Calculated properties

| compound | space group | system | method | remark | result |
|---|---|---|---|---|---|
| Ru | P63/mmc | decohesion at a (0001) layer of lead atoms substituting for ruthenium, Pb coverage 3.95 atoms nm⁻² or 1 per 4 primitive 1×1 cells of the plane, no net cell charge, cut through a 2.13 Å interlayer gap, Pb embedded in the bulk before separation | DFT-r2SCAN | r2SCAN probably overstates the clean faces' magnetism | q_Bader(Pb) 0.43 e; closest Pb-Ru contact 2.704 Å; length increase ΔL perpendicular to the sheet 0.17 Å |
| GaN (0001) slab carrying 0.75 Cl per top Ga | - | etch step *GaCl + *N + HF(g) + H2O(g) → *GaCl-F + *N-H + H2O(g), where F is shared with Ga and Ga (HF splitting its H-F bond over GaCl and N, with H2O as the proton's relay), four-coordinate nitrogen site, initial bond distances to gallium 1.93, 1.94, 1.95 and 1.98 Å, 1.05 nm² cell | ωB97M-V//r²SCAN+rVV10 | not checked against measurements; a higher saddle may lie on the way; other bonds change too; the polar slab has an unscreened field; the product isn't quite the equation's; the saddle covers only a later part of the step; the saddle covers only part of the step | barrier for the reverse step, starting from the adsorbed products 1.00 eV |
| wurtzite AlN with Zn on 16.7% of the cation sites and Hf on 16.7% of the cation sites | - | (0001) film at +2% biaxial strain, one quasi-random Al32Zn8Hf8N48 cell, lowest unconstrained path found for polarization reversal in 48 formula units | DFT (LDA) | not checked against measurements | ΔEsw (switching barrier) 64.3 meV per formula unit |
| monoclinic ZrO2 | P21/c | complex formed by a Sc dopant on a Zr site and the H interstitial, most stable geometry for each charge state | DFT-HSE06 | the pair may not be bound; not checked against measurements | relaxation volume (charge state -2, electron reservoir at the VBM) 3.2 Å^3; relaxation volume for q = -2, EF at the CBM 4.3 Å^3; sensitivity of the defect formation energy to biaxial tensile strain in the (001) plane, charge state -2, electron chemical potential at the VBM -144 meV/%; formation energy change per unit tensile strain under [100] uniaxial stress, q = -2, EF at the valence band maximum -117 meV/% |
| 2×1-reconstructed clean Ge(001) | - | reaction H2S(g) → SH* + H* (dissociative adsorption) at the two atoms of one dimer (bare Ge and bare Ge), periodic surface cell, 2.56 nm² | RPBE//r²SCAN+rVV10 | r2SCAN+rVV10 missed its lab check on barriers | activation energy with respect to the adsorbed reactant 0.38 eV; apparent activation energy (TS relative to the separated reactants) 0.12 eV; backward reaction barrier 1.14 eV |
| wurtzite AlN | - | complex formed by a Be dopant on an Al site and a Ge dopant on an Al site, charge +1, spin 1/2, about C1 symmetry, nucleus: Ge with 4 N at 1.87 to 1.88 Å, part of the defect, 3.75 Å from the atom with the most spin | PBEsol on HSE06 geometries | the isotropic part lacks core polarization | isotropic hyperfine coupling A_iso of the ⁷³Ge nucleus 0.69 MHz; anisotropic ⁷³Ge hyperfine coupling constant b (A∥ = a + 2b) -0.05 MHz |
| bare tetragonal SrTiO3(001), TiO2-ended | - | ordered monolayer of the phosphonic acid C6H7O3P (R-PO(OH)2 → RPO3H* + H*, R = phenyl, H* on a surface anion), 2.2 molecules per nm², 2 per cell | rev-vdW-DF2 | not checked against measurements | energy of reaction per attached molecule starting from the unfunctionalised substrate and the gas (negative if downhill) -3.31 eV; ΔE_rxn per unit area (vs uncoated surface + gas, negative if exothermic) -7.3 eV/nm² |
| OH-terminated α-cristobalite SiO2(101) with 4.9 OH nm⁻² as single silanols | - | reaction O-H* + SiH3(NEt2) → O-SiH3* + HNEt2 (first ligand exchange), slab area 1.63 nm² per cell | HSE06-D3(BJ)//r²SCAN+rVV10 with a CCSD(T) cluster correction | not checked against measurements | initial-state adsorption energy ΔE_ads (negative if energetically favourable) -0.81 eV; overall reaction energy ΔE (isolated reactants → isolated products) -0.73 eV; E(adsorbed products before desorption) − E(separated reactants) -1.42 eV; energy cost of releasing the product molecule from the surface into the gas phase 0.69 eV |
| argutite (GeO2) | - | Ir dopant on a Ge site, charge 0, spin 1/2, about D2h symmetry, nucleus: Ir with 6 O at 1.94 to 1.97 Å, part of the defect and with the most spin | PBEsol on HSE06 geometries | transition-metal guests' couplings missed their lab check; much of the isotropic part may be the PAW potential's error; the PAW potential made test molecules' isotropic parts too large; the orbital term is left out, and may be large; the isotropic part lacks core polarization | ¹⁹³Ir isotropic hyperfine parameter a -45.8 MHz |
| WH2Br3 + BH3 → WH3Br2 + BH2Br (gas-phase ligand exchange) | - | - | collision-limit rate theory on PW6B95-D3(BJ)//ωB97X-D3(BJ) | not checked against measurements; no saddle was found, and the real rate may be far lower; strong spin-orbit coupling is left out | log10 rate constant (upper bound, cm3 molecule-1 s-1, 100 °C, high-P limit) -13.1; log10 rate constant (upper bound, cm3 molecule-1 s-1, 200 °C, high-P limit) -12.1; log10 rate constant (upper bound, cm3 molecule-1 s-1, 300 °C, high-P limit) -11.5; log10 rate constant (upper bound, cm3 molecule-1 s-1, 400 °C, high-P limit) -11.0 |
| c-In2O3 | - | P dopant on an O site, charge +2, spin 1/2, about C1 symmetry, nucleus: In with 5 O at 2.11 to 2.23 Å and 1 P at 2.74 Å, 2.74 Å from the atom with the most spin | DD-PBE0 on HSE06 geometries | this charge is never the stable one; the isotropic part lacks core polarization | ¹¹⁵In isotropic hyperfine constant -2.84 MHz; axial component of the ¹¹⁵In hyperfine tensor, (A∥ − a_iso)/2 21.5 MHz |
| Ga(CH3)3 + SiF4 → Ga(CH3)2F + SiF3CH3 (gas-phase ligand exchange) | - | - | transition-state theory with Eckart tunneling on ωB97M-V//ωB97X-D3(BJ) | not checked against measurements | log10 of the fraction of collisions leading to reaction at 100 °C (high-pressure limit) -15.1; log10 of the fraction of collisions leading to reaction at 200 °C (high-pressure limit) -13.0; log10 of the fraction of collisions leading to reaction at 300 °C (high-pressure limit) -11.6; log10 of the fraction of collisions leading to reaction at 400 °C (high-pressure limit) -10.6 |
| reaction HCl* → Cl* + H* on Si-terminated MnP-type RhSi(011) (axes b < a < c) precovered with 8.8 Cl per nm² | - | cell cross-section 1.58 nm^2 | r²SCAN+rVV10//rev-vdW-DF2 | the same calculation in rev-vdW-DF2 missed its lab check on clean surfaces' barriers; the saddle has no imaginary mode on a rigid slab | intrinsic activation energy of the surface step, from the adsorbed reactant 0.48 eV; reverse barrier height, Eb,rev, from products at infinite separation on the surface 1.14 eV |
| Ta2N | P-31m | Mo interstitial | optB86b-vdW on r²SCAN geometries | not checked against measurements | dissolution energy of Mo, referenced to bulk Mo 7.00 eV |
| amorphous Al2O3 surface at a coverage of 7.2 OH per nm² | - | C atom (bonded to 3 H and C; one of 6 alike) of intact adsorbed W(NtBu)2(NMe2)2, surface coverage 0.45 nm⁻² | PBEsol ΔSCF on r²SCAN+rVV10 geometries | not checked against measurements; one small patch, and a learned potential made the glass; the surface is metastable, as it has a lower form; at best metastable, as a reacted form is lower | core-level C 1s binding-energy shift (relative to C bonded to 3 H and C in gaseous W(NtBu)2(NMe2)2) 0.03 eV |
| gaseous W(CO)2(NH3) | - | name: amminedicarbonyltungsten | binary-encounter-Bethe (BEB) theory on G0W0 levels//ωB97X-D3(BJ) | not checked against measurements | total electron impact ionisation cross-section at 8 eV 0.898 Å²; total electron impact ionisation cross-section at 10 eV 2.50 Å²; total electron impact ionisation cross-section at 12 eV 3.86 Å²; total electron impact ionisation cross-section at 15 eV 5.87 Å²; total electron impact ionisation cross-section at 20 eV 9.34 Å²; total electron impact ionisation cross-section at 30 eV 14.0 Å² |
| gaseous WO2(OtBu)2⁻ | - | doublet, anion of: bis(tert-butoxo)dioxotungsten | ωB97X-D3(BJ) | - | net Hirshfeld charge on the W atom 0.64 e; Hirshfeld charge of each terminal oxygen attached directly to the central tungsten -0.47 e; Hirshfeld charge on each tert-butoxo ligand -0.35 e; unpaired spin population on tungsten from Hirshfeld analysis 0.76; Hirshfeld spin population on each terminal O atom bonded to the central W 0.01; Hirshfeld spin population on each tert-butoxo ligand 0.11 |
| indium zinc oxide (amorphous, 2 In per 1 Zn) | - | O atom (neighbours Zn at 1.83 Å (which has 3 O), Zn at 1.97 Å (5 O), In at 2.04 Å (4 O); 2.59 Å from the defect) at an O vacancy (charge +2; the missing O was bonded to 1 In and 3 Zn; nearest metals Zn at 1.9 Å, Zn at 2.3 Å, Zn at 2.4 Å, In at 2.5 Å and In at 3.3 Å), broadening width 1 eV, energies corrected to reproduce the experimental peak in ZnO | LAK with a full core hole on r²SCAN geometries | such values missed their lab check; a learned potential made the glass | oxygen K-edge XAS onset (0.25 Mb cross-section threshold) 531.30 eV; O K-edge XAS centroid (528–548 eV) 538.25 eV; location of the 1st of 4 maxima in the O K-edge absorption cross-section 532.8 eV; absorption peak position E_peak at the O K edge (peak 2 of 4) 536.1 eV; photon energy at the 3rd of 4 O K-edge absorption maxima 541.5 eV; energy position of peak 4 of 4 in the O K-edge X-ray absorption near-edge structure 545.2 eV |
| zinc-blende GaAs | - | complex formed by a Ga antisite on the As site and a Zn dopant on a Ga site, charge 0, spin 1/2, about Cs symmetry, nucleus: As with 4 Ga at 2.45 to 2.46 Å, 8.03 Å from the atom with the most spin, mean of 2 alike | PBEsol on HSE06 geometries | probably depends on the cell's size; rough, as it's sensitive to the k-mesh | quadrupole coupling constant e²qQ/h of ⁷⁵As -8.47 MHz |
| [As(H2PO4)2(OH)] in water | - | trigonal pyramidal, singlet, ligand bound by 2 phosphoryl O, protonated at phosphoryl O ×4; ligand, in any protonation state: phosphate | ωB97M-V/SMD//B3LYP-D4 with no outer waters | - | minimum As–O(phosphoryl) Wiberg bond order 0.66; highest Wiberg bond order from As to the ligand's phosphoryl O 0.68; As-OH bond order (Wiberg) 0.90 |
| cubic BAs | F-43m | Be hopping between interstitial positions, path: the lowest for long-range travel, charge +2 | DFT-r2SCAN | not checked against measurements | migration barrier at a hydrostatic volumetric strain of -1.5% 1.259 eV; migration barrier at a hydrostatic volumetric strain of +1.5% 1.189 eV; migration energy at -2% biaxial strain in the (001) plane for the most favorable orientation 1.291 eV; migration energy at +2% biaxial strain in the (001) plane for the most favorable orientation 1.146 eV; activation energy for migration in the most favorable orientation, uniaxially stressed along [110] to -1% strain 1.231 eV; activation energy for migration in the most favorable orientation, uniaxially stressed along [110] to +1% strain 1.197 eV |
| monoclinic HfO2 | P21/c | Mg on Hf's site next to Nb on Hf's site, charge -2, spin 1/2, about C1 symmetry, nucleus: O with 1 Nb at 2.04 Å and 2 Hf at 2.04 to 2.14 Å, 2.04 Å from the atom with the most spin | DFT-HSE06 | - | oxygen-17 hyperfine interaction tensor eigenvalue closest to zero -4.58 MHz; intermediate-magnitude principal value of the ¹⁷O hyperfine tensor 5.92 MHz; ¹⁷O principal hyperfine coupling constant (largest in magnitude) 6.47 MHz; core spin-polarisation contribution to A_iso(¹⁷O) 1.12 MHz |
| Al(CH3)Cl/NiAl(100) (Al-terminated) | - | - | rev-vdW-DF2 | - | shortest Al(adsorbate)–Al(surface) bond length 2.60 Å; shortest interfacial Cl–Al bond, adsorbate Cl to surface Al 2.31 Å; d_Al–C of the adsorbed species 1.96 Å; d_C–H of the adsorbed species 1.10 Å; d_Al–Cl of the adsorbed species 2.43 Å |
| amorphous InGaZnO4 with a low mass density of 5.24 g cm⁻³ | - | O atom (neighbours Ga at 1.87 Å (which has 4 O), Ga at 1.88 Å (5 O), In at 2.22 Å (6 O), Zn at 2.37 Å (4 O)), melt-quench model no. 6, without defects, 1 eV smearing, energy calibration from the experimental ZnO peak position | r²SCAN with a full core hole | not checked against measurements; a learned potential made the glass | absolute height of the 1st of 3 peaks in the oxygen K-edge absorption spectrum 1.06 Mb; absolute height of the 2nd of 3 peaks in the oxygen K-edge absorption spectrum 0.95 Mb; σ_peak (O K-edge XAS, peak 3 of 3) 1.21 Mb |